At the DFT-r2SCAN level, VFe6Ge in P4/mmm shows a maximum atomic magnetic moment μ_max of 2.86 Bohr magnetons, a spontaneous magnetization of 0.00 T and an absolute DOS spin polarization at E_F of 0.00 %.